Calculated properties

CaZrGeO5 (C2/c) was studied in PBEsol, where its atomic volume equals 13.3 Å3/atom.
Within r²SCAN, In3GaP2As2 (P3m1) is found to have an atomic volume of 25.7 Å3/atom.
the strontium bismuth iodide Sr2BiI (R-3m) was studied in r²SCAN, where its atomic volume equals 41.4 Å3/atom.
the scandium gallium aluminum nitride ScGaAl2N4 (P-42m) (biaxially strained by +0.5% in the (001) plane) was studied in r²SCAN, where its atomic volume equals 11.7 Å3/atom.
Within r²SCAN, Cs2LiCdF6 (I4/mmm) is found to have an atomic volume of 16.4 Å3/atom.
Si5Ge3Sn2 (R3m) was studied in LDA, where its atomic volume equals 23.4 Å3/atom.
Within HSE03, Sr5CaAg4Hg2 intermetallic (C2/m) is found to have an atomic volume of 30.7 Å3/atom.
Within PET-OMat-S (machine-learned potential), BaZn5 intermetallic (P6/mmm) is found to have an atomic volume of 22.0 Å3/atom.